Simulation summary

Ta2MoC2 (Immm)
functional: r2SCAN
formation energy: -0.5 eV per atom

Mn2CoSi3 (P212121)
functional: r2SCAN
formation energy: -0.3 eV per atom

YbSiN2 (P21/c)
functional: r2SCAN
formation energy: -1.4 eV per atom

ScSbF6 (Imm2, No. 44)
functional: r2SCAN+rVV10
formation energy: -3.3 eV per atom

Ga2TaO3 (Pm, No. 6)
functional: r2SCAN
formation energy: -2.0 eV per atom

Ti2NbAl2 (Cmmm, No. 65)
functional: r2SCAN
formation energy: -0.3 eV per atom

LaNbSn2 (Amm2, No. 38)
functional: r2SCAN
formation energy: -0.5 eV per atom

AuGeN (C2/m, No. 12)
functional: r2SCAN
formation energy: 0.0 eV per atom

ZrVTe4 (P-1, No. 2)
functional: r2SCAN+rVV10
formation energy: -0.6 eV per atom

NaReSiO6 (P2_1, No. 4)
functional: r2SCAN
formation energy: -2.2 eV per atom

Zr5B4 (Pmmm, No. 47)
functional: r2SCAN
formation energy: -0.7 eV per atom

NiAs-type vanadium monotelluride (P6_3/mmc, No. 194)
functional: HSE06+D3
formation energy: -1.0 eV per atom

Rb2K2TiSiF12 (P-3m1)
functional: r2SCAN
formation energy: -3.5 eV per atom

BiFe2SbO6 (R3)
functional: r2SCAN+U
formation energy: -1.5 eV per atom

Bi2Sn2O5 (P2_1/c, No. 14)
functional: r2SCAN+rVV10
formation energy: -1.5 eV per atom

HfOsB2 (Pnma)
functional: r2SCAN
formation energy: -0.7 eV per atom

Au2HfO5 (P2_1/c, No. 14)
functional: r2SCAN
formation energy: -1.5 eV per atom

Be2(BO3)(NO3) (Ama2, No. 40)
functional: r2SCAN+rVV10
formation energy: -2.0 eV per atom

Ru3IrO8 (Immm, No. 71)
functional: r2SCAN
formation energy: -1.1 eV per atom

SnSb2Se3S (Pnma, No. 62)
functional: r2SCAN+rVV10
formation energy: -0.3 eV per atom

V6Mo13N20 (P-3)
functional: r2SCAN
formation energy: -0.8 eV per atom

MnCoAsF (P4/nmm, No. 129)
functional: r2SCAN+rVV10
formation energy: -1.1 eV per atom

InHfSbS5 (P2_1/m, No. 11)
functional: r2SCAN+rVV10
formation energy: -1.0 eV per atom

La2CuTiO6 (P2_1/m, No. 11)
functional: HSE06
formation energy: -2.9 eV per atom

CaGeO4 (P212121)
functional: r2SCAN
formation energy: -2.0 eV per atom

Ta2SiO7 (C2, No. 5)
functional: r2SCAN+rVV10
formation energy: -3.1 eV per atom

Ti5W3In2 (P6_3/mmc, No. 194)
functional: r2SCAN
formation energy: 0.0 eV per atom

Sr3MnO4 (Pca2_1, No. 29)
functional: r2SCAN
formation energy: -2.7 eV per atom

Mn2ZnSn (Cmcm, No. 63)
functional: r2SCAN+rVV10
formation energy: 0.0 eV per atom

La8Fe4Ti4GeAsP2N12 (Pmm2, No. 25)
functional: r2SCAN
formation energy: -1.5 eV per atom

Co3RhBi4 (P-3m1, No. 164)
functional: r2SCAN+rVV10
formation energy: 0.1 eV per atom

Al3Si4Sb3 (C2, No. 5)
functional: r2SCAN+rVV10
formation energy: 0.0 eV per atom